Simulation summary

In-Ga-Zn oxide (amorphous, 5:1:6 metal atomic ratio), O atom (bonded to 3 In and 1 Zn; 3.21 Å from the defect) at an O vacancy holding one H (charge +1; as H on metal; the missing O was bonded to 1 In, 1 Ga and 2 Zn; nearest metals Zn at 1.9 Å, In at 2.0 Å, Ga at 2.9 Å, Zn at 3.5 Å and Zn at 3.6 Å) / r²SCAN (remark: not checked against measurements; a learned potential made the glass; includes a lasting rearrangement of the glass; without the cell's charged background, about 0.2 eV higher per unit of positive charge; with the core hole its sign may differ) / initial-state O 1s core-level binding energy shift relative to the O average in the defect-free film: 0.24 eV / O 1s binding energy shift without final-state effects, relative to the same atom in the absence of the defect: 0.12 eV
underdense amorphous InGaZnO4 of density 5.53 g/cm³, O atom (bonded to 4 In; 3.42 Å from the defect) at an O vacancy holding two H (charge +2; as one H on metal and a hydroxyl; the missing O was bonded to 2 In and 2 Zn; nearest metals In at 1.9 Å, In at 2.1 Å, Zn at 2.4 Å, Zn at 3.1 Å and Ga at 3.6 Å) / r²SCAN (remark: not checked against measurements; a learned potential made the glass; without the cell's charged background, about 0.2 eV higher per unit of positive charge; with the core hole its sign may differ) / initial-state O 1s core-level binding energy shift relative to the O average in the defect-free film: 0.24 eV / O 1s binding energy shift without final-state effects, relative to the same atom in the absence of the defect: 0.46 eV
amorphous In-Ga oxide (In:Ga = 1:1), O atom (bonded to 2 In and 1 Ga; 1.88 Å from the defect) at interstitial H (charge -1; as a hydroxyl; nearest metals Ga at 2.5 Å, In at 2.6 Å, Ga at 2.8 Å, In at 3.2 Å and In at 3.3 Å) / r²SCAN (remark: not checked against measurements; a learned potential made the glass; metals trap two of the electrons, and in HSE06 such forms are almost never as stable as charge +1; without the cell's charged background, about 0.2 eV higher per unit of positive charge; with the core hole its sign may differ) / initial-state O 1s core-level binding energy shift relative to the O average in the defect-free film: -0.22 eV / O 1s binding energy shift without final-state effects, relative to the same atom in the absence of the defect: 0.25 eV
Ga-Zn-O in the amorphous phase (Ga:Zn at. ratio 5:1), O atom (bonded to 2 Ga and 1 Zn; 3.70 Å from the defect) at an O vacancy holding one H (charge -1; as H on metal; the missing O was bonded to 2 Ga and 2 Zn; nearest metals Ga at 1.4 Å, Ga at 1.7 Å, Ga at 2.1 Å, Ga at 3.0 Å and Ga at 3.6 Å) / r²SCAN (remark: not checked against measurements; a learned potential made the glass; metals trap two of the electrons, and in HSE06 such forms are almost never as stable as charge +1; without the cell's charged background, about 0.2 eV higher per unit of positive charge; with the core hole its sign may differ) / initial-state O 1s core-level binding energy shift relative to the O average in the defect-free film: -0.38 eV / O 1s binding energy shift without final-state effects, relative to the same atom in the absence of the defect: 0.09 eV
In-Zn-O in the amorphous phase (In:Zn at. ratio 5:1), O atom (bonded to 3 In; 3.26 Å from the defect) at interstitial H (charge -1; as H on metal; nearest metals In at 1.9 Å, In at 1.9 Å, In at 2.1 Å, In at 3.0 Å and In at 3.2 Å) / r²SCAN (remark: not checked against measurements; a learned potential made the glass; usually not the lowest form at this charge; without the cell's charged background, about 0.2 eV higher per unit of positive charge; with the core hole its sign may differ) / initial-state O 1s core-level binding energy shift relative to the O average in the defect-free film: -0.20 eV / O 1s binding energy shift without final-state effects, relative to the same atom in the absence of the defect: -0.14 eV
In-Ga-Zn oxide (amorphous, 3:1:1 metal atomic ratio), O atom (bonded to 3 In and 1 Ga; 3.45 Å from the defect) at an O vacancy (charge 0; the missing O was bonded to 2 In and 2 Zn; nearest metals In at 1.8 Å, Zn at 2.0 Å, Zn at 2.1 Å, In at 2.4 Å and Zn at 3.2 Å) / r²SCAN (remark: not checked against measurements; a learned potential made the glass; with the core hole its sign may differ) / initial-state O 1s core-level binding energy shift relative to the O average in the defect-free film: 0.00 eV / O 1s binding energy shift without final-state effects, relative to the same atom in the absence of the defect: 0.14 eV
In-Ga-Zn oxide (amorphous, 2:1:1 metal atomic ratio), O atom (bonded to 1 In, 1 Ga and 1 Zn; 3.78 Å from the defect) at interstitial H (charge +1; as a hydroxyl; nearest metals In at 2.4 Å, In at 2.5 Å, Ga at 2.6 Å, In at 2.8 Å and In at 3.0 Å) / r²SCAN (remark: not checked against measurements; a learned potential made the glass; without the cell's charged background, about 0.2 eV higher per unit of positive charge; with the core hole its sign may differ) / initial-state O 1s core-level binding energy shift relative to the O average in the defect-free film: -0.06 eV / O 1s binding energy shift without final-state effects, relative to the same atom in the absence of the defect: 0.42 eV
In-Ga-Zn oxide (amorphous, 1:1:4 metal atomic ratio), O atom (bonded to 1 In, 1 Ga and 2 Zn; 3.00 Å from the defect) at an O vacancy (charge +2; the missing O was bonded to 1 In and 3 Zn; nearest metals In at 1.6 Å, Zn at 2.5 Å, Zn at 2.5 Å, Zn at 2.7 Å and Ga at 3.0 Å) / r²SCAN (remark: not checked against measurements; a learned potential made the glass; without the cell's charged background, about 0.2 eV higher per unit of positive charge; with the core hole its sign may differ) / initial-state O 1s core-level binding energy shift relative to the O average in the defect-free film: 0.71 eV / O 1s binding energy shift without final-state effects, relative to the same atom in the absence of the defect: 0.33 eV
In-Zn-O in the amorphous phase (In:Zn at. ratio 1:2), O atom (of a hydroxyl; neighbours Zn at 1.98 Å (which has 4 O), Zn at 2.12 Å (4 O), In at 2.57 Å (6 O); H at 0.973 Å; 0.97 Å from the defect) at interstitial H (charge -1; as a hydroxyl; nearest metals Zn at 2.5 Å, Zn at 2.5 Å, Zn at 2.7 Å, In at 2.9 Å and Zn at 3.1 Å) / r²SCAN (remark: not checked against measurements; a learned potential made the glass; it may ionize in a larger cell; metals trap two of the electrons, and in HSE06 such forms are almost never as stable as charge +1; includes a lasting rearrangement of the glass; without the cell's charged background, about 0.2 eV higher per unit of positive charge; with the core hole its sign may differ) / initial-state O 1s core-level binding energy shift relative to the O average in the defect-free film: 0.99 eV / O 1s binding energy shift without final-state effects, relative to the same atom in the absence of the defect: 1.00 eV
In-Ga-Zn oxide (amorphous, 2:3:1 metal atomic ratio), O atom (bonded to 1 In and 2 Ga; 1.64 Å from the defect) at interstitial H (charge -1; as a hydroxyl; nearest metals Ga at 2.5 Å, In at 2.5 Å, Ga at 2.6 Å, Ga at 3.0 Å and Ga at 3.0 Å) / r²SCAN (remark: not checked against measurements; a learned potential made the glass; it may ionize in a larger cell; metals trap two of the electrons, and in HSE06 such forms are almost never as stable as charge +1; without the cell's charged background, about 0.2 eV higher per unit of positive charge; with the core hole its sign may differ) / initial-state O 1s core-level binding energy shift relative to the O average in the defect-free film: -0.10 eV / O 1s binding energy shift without final-state effects, relative to the same atom in the absence of the defect: -0.17 eV
In-Ga-Zn oxide (amorphous, 3:2:1 metal atomic ratio), O atom (bonded to 2 In and 1 Ga; 3.56 Å from the defect) at interstitial H (charge +1; as a hydroxyl; nearest metals In at 2.6 Å, Ga at 2.6 Å, In at 2.8 Å, In at 3.1 Å and In at 3.1 Å) / r²SCAN (remark: not checked against measurements; a learned potential made the glass; includes a lasting rearrangement of the glass; without the cell's charged background, about 0.2 eV higher per unit of positive charge; with the core hole its sign may differ) / initial-state O 1s core-level binding energy shift relative to the O average in the defect-free film: 0.11 eV / O 1s binding energy shift without final-state effects, relative to the same atom in the absence of the defect: -0.02 eV
In-Ga-Zn oxide (amorphous, 1:1:2 metal atomic ratio), O atom (bonded to 1 In and 3 Zn; 2.43 Å from the defect) at an O vacancy holding one H (charge -1; as H on metal; the missing O was bonded to 2 In and 2 Zn; nearest metals Zn at 1.6 Å, In at 1.9 Å, Zn at 2.3 Å, In at 2.8 Å and Zn at 3.5 Å) / r²SCAN (remark: not checked against measurements; a learned potential made the glass; metals trap two of the electrons, and in HSE06 such forms are almost never as stable as charge +1; without the cell's charged background, about 0.2 eV higher per unit of positive charge; with the core hole its sign may differ) / initial-state O 1s core-level binding energy shift relative to the O average in the defect-free film: -0.09 eV / O 1s binding energy shift without final-state effects, relative to the same atom in the absence of the defect: 0.08 eV
In-Zn-O in the amorphous phase (In:Zn at. ratio 1:3), O atom (bonded to 3 In and 2 Zn; 2.60 Å from the defect) at an O vacancy holding two H (charge 0; as two H on metals; the missing O was bonded to 1 In and 3 Zn; nearest metals Zn at 2.1 Å, Zn at 2.1 Å, Zn at 2.3 Å, In at 2.3 Å and Zn at 3.2 Å) / r²SCAN (remark: not checked against measurements; a learned potential made the glass; with the core hole its sign may differ) / initial-state O 1s core-level binding energy shift relative to the O average in the defect-free film: -0.05 eV / O 1s binding energy shift without final-state effects, relative to the same atom in the absence of the defect: -0.20 eV
amorphous Ga2O3 (a-Ga2O3), O atom (bonded to 3 Ga; 2.40 Å from the defect) (the lower in shift of 2 such) at an O vacancy holding two H (charge 0; as two H on metals; the missing O was bonded to 4 Ga; nearest metals Ga at 1.8 Å, Ga at 2.1 Å, Ga at 2.2 Å, Ga at 2.3 Å and Ga at 3.2 Å) / r²SCAN (remark: not checked against measurements; a learned potential made the glass; with the core hole its sign may differ) / initial-state O 1s core-level binding energy shift relative to the O average in the defect-free film: -0.23 eV / O 1s binding energy shift without final-state effects, relative to the same atom in the absence of the defect: -0.43 eV
amorphous In-Ga-Zn oxide (In:Ga:Zn = 4:2:3), O atom (neighbours Ga at 1.91 Å (which has 5 O), Ga at 2.13 Å (5 O), Ga at 2.23 Å (5 O), In at 2.25 Å (5 O)), defect-free, quenched sample 6 / r²SCAN (remark: not checked against measurements; a learned potential made the glass) / initial-state O 1s core-level binding energy shift relative to the O average in the defect-free film: 0.32 eV
Ga-Zn-O in the amorphous phase (Ga:Zn at. ratio 1:2), O atom (neighbours Ga at 1.87 Å (which has 4 O), Zn at 1.93 Å (4 O), Zn at 2.00 Å (5 O), Zn at 2.01 Å (4 O)), melt-quench model no. 2, without defects / r²SCAN (remark: not checked against measurements; a learned potential made the glass) / initial-state O 1s core-level binding energy shift relative to the O average in the defect-free film: -0.13 eV